Sr2Ir3AgGe4 (C222) / rev-vdW-DF2 / density of electronic states g(E) within roughly 0.4 eV on either side of the Fermi level 0.587 states/eV per atom
orthorhombic Ru6NbTi5 (Immm, no. 71), point defect N(i)[0], 24 atoms/cell / DFT (r2SCAN) / density of electronic states g(E) within roughly 0.4 eV on either side of the Fermi level 0.402 states/eV per atom
orthorhombic AlGaIr2Zr2 (Amm2, no. 38) / SOGGA / density of electronic states g(E) within roughly 0.4 eV on either side of the Fermi level 0.687 states/eV per atom
tetragonal Al8In (I4/mmm, no. 139) / DFT (LDA) (remark: doubtful) / density of electronic states g(E) within roughly 0.4 eV on either side of the Fermi level 0.437 states/eV per atom
CaRuGa2 (R-3m), Ir substituting for Ru, 1 in 8 / r²SCAN+SOC / density of electronic states g(E) within roughly 0.4 eV on either side of the Fermi level 0.438 states/eV per atom
orthorhombic AgPt3La4 (Pmm2, no. 25), point defect Zn(Ag), 1/4 substitution / DFT (PBEsol) / density of electronic states g(E) within roughly 0.4 eV on either side of the Fermi level 0.790 states/eV per atom
MnFeNi6 (P4/mmm) / optPBE-vdW / density of electronic states g(E) within roughly 0.4 eV on either side of the Fermi level 0.868 states/eV per atom / spin polarization near the Fermi level -18.27 % / largest local spin magnetic moment μ_spin 3.224 μB
hexagonal Co3FeSc2 (P63/mmc, no. 194) / PBEsol+SOC / density of electronic states g(E) within roughly 0.4 eV on either side of the Fermi level 1.131 states/eV per atom / largest local spin magnetic moment μ_spin 1.946 μB / magnitude of the largest atomic orbital magnetic moment 0.057 μB
rhombohedral Sc2AsO (R-3m, no. 166) / r²SCAN-L / density of electronic states g(E) within roughly 0.4 eV on either side of the Fermi level 0.391 states/eV per atom
trigonal Al3AuLa3Si2 (P31m, no. 157), point defect Al(Si)[0], 27 atoms/cell / OFR2 / density of electronic states g(E) within roughly 0.4 eV on either side of the Fermi level 0.457 states/eV per atom
Ge2Si5C5 (P3m1) / hybrid DFT (HSE06) / density of electronic states g(E) within roughly 0.4 eV on either side of the Fermi level 0.086 states/eV per atom
MnSn2 (I4/mcm) / r²SCAN+rVV10 / density of electronic states g(E) within roughly 0.4 eV on either side of the Fermi level 0.598 states/eV per atom / spin polarization near the Fermi level -35.77 % / largest local spin magnetic moment μ_spin 3.691 μB [observed: ordered moment = 2.3 μB (tetragonal, for Mn, neutron diffraction)]
B20 NiSi, point defect Ge(Si), 1/16 substitution / optB88-vdW / density of electronic states g(E) within roughly 0.4 eV on either side of the Fermi level 0.363 states/eV per atom
tetragonal GaCu2LaGe (I4mm, no. 107) / rev-vdW-DF2 / density of electronic states g(E) within roughly 0.4 eV on either side of the Fermi level 0.400 states/eV per atom
tetragonal Pd3Se (I-4, no. 82) / TM / density of electronic states g(E) within roughly 0.4 eV on either side of the Fermi level 0.478 states/eV per atom
rhombohedral Al2NiSr (R-3m, no. 166), point defect Pb(Al), 1/16 substitution / BEEF-vdW / density of electronic states g(E) within roughly 0.4 eV on either side of the Fermi level 0.637 states/eV per atom
hexagonal Ga3PtNb2 (P63/mmc, no. 194) / LDA (VWN) / density of electronic states g(E) within roughly 0.4 eV on either side of the Fermi level 0.386 states/eV per atom
CuBi4Te7 (P-3m1), Ge substituting for Bi (site 2 of 2), 1 in 12 / r²SCAN+D3(BJ) / density of electronic states g(E) within roughly 0.4 eV on either side of the Fermi level 0.500 states/eV per atom
orthorhombic NiRuMoW (Pmmm, no. 47), point defect Ni(W)[0], 32 atoms/cell / N12 / density of electronic states g(E) within roughly 0.4 eV on either side of the Fermi level 0.759 states/eV per atom
hexagonal Zn8Co (P-62m, no. 189) / DFT (PBEsol) / density of electronic states g(E) within roughly 0.4 eV on either side of the Fermi level 0.482 states/eV per atom / largest local spin magnetic moment μ_spin 0.000 μB / spin polarization near the Fermi level -33.94 %
La2Ag4ZnAl3 (C222), Ge substituting for Al (4-fold site), 1 in 9 / optB88-vdW / density of electronic states g(E) within roughly 0.4 eV on either side of the Fermi level 0.629 states/eV per atom
cubic PuH2 (Fm-3m, no. 225), point defect W(Pu), 1/8 substitution / hybrid DFT (HSE06) (remark: not the ground state) / density of electronic states g(E) within roughly 0.4 eV on either side of the Fermi level 0.232 states/eV per atom / spin polarization near the Fermi level 7.30 % / net spin magnetic moment per cell 38.7 μB / largest local spin magnetic moment μ_spin 4.400 μB
monoclinic Al4Ni3Co (C2/m, no. 12), point defect Pt(Co), 1/4 substitution / DFT (r2SCAN) / density of electronic states g(E) within roughly 0.4 eV on either side of the Fermi level 0.388 states/eV per atom / spin polarization near the Fermi level -10.61 % / net spin magnetic moment per cell 3.98 μB / largest local spin magnetic moment μ_spin 1.147 μB
La2RhPdGe4 (Pm), neutral La vacancy (next to 10 Ge, 4 Pd and 1 Rh), 32-atom cell / hybrid DFT (HSE06) / density of electronic states g(E) within roughly 0.4 eV on either side of the Fermi level 0.393 states/eV per atom
orthorhombic CoHf3 (Cmcm, no. 63) / DFT (PBEsol) / density of electronic states g(E) within roughly 0.4 eV on either side of the Fermi level 1.151 states/eV per atom
monoclinic Mo3NbS7Se (Pm, no. 6), point defect Se(Mo)[0] (next to 6 S), 24 atoms/cell / HSEsol / density of electronic states g(E) within roughly 0.4 eV on either side of the Fermi level 0.108 states/eV per atom
hexagonal Sn6Mn6Mg (P6/mmm, no. 191), point defect Si(Sn) (site 1 of 3), doped with 16.7% silicon / DFT (PBEsol) / density of electronic states g(E) within roughly 0.4 eV on either side of the Fermi level 0.636 states/eV per atom / spin polarization near the Fermi level -22.20 % / largest local spin magnetic moment μ_spin 2.203 μB
tetragonal CoRh5La8 (I-4, no. 82), point defect Ag(Rh) (site 1 of 2), 1/10 substitution / r²SCAN-L / density of electronic states g(E) within roughly 0.4 eV on either side of the Fermi level 0.644 states/eV per atom
trigonal Zr3HfC2S2 (P3m1, no. 156), point defect Se(S) (next to 3 Hf and 3 Zr), 1/8 substitution / DFT (PBEsol) / density of electronic states g(E) within roughly 0.4 eV on either side of the Fermi level 0.217 states/eV per atom
orthorhombic ReWNb2Se8 (Pmm2, no. 25), point defect Te(Se) (site 3 of 4), 1/16 substitution / HSE06+D3(BJ) (remark: doubtful: the cells may differ in a second way, such as a distortion that only some of them made, so their differences needn't come from the stated change) / density of electronic states g(E) within roughly 0.4 eV on either side of the Fermi level 0.190 states/eV per atom / net spin magnetic moment per cell 3.607 μB / largest local spin magnetic moment μ_spin 0.713 μB
tetragonal In3CuSr (I4mm, no. 107), point defect Ba(Sr), 1/5 substitution / r²SCAN+D3(BJ)-ATM+SOC / density of electronic states g(E) within roughly 0.4 eV on either side of the Fermi level 0.382 states/eV per atom
MoVSe4 (Pmma), Bi substituting for Se (next to 1 Mo and 2 V), 1 in 16 / DFT (r2SCAN) / density of electronic states g(E) within roughly 0.4 eV on either side of the Fermi level 0.380 states/eV per atom / spin polarization near the Fermi level -21.43 % / net spin magnetic moment per cell 4.507 μB / largest local spin magnetic moment μ_spin 1.280 μB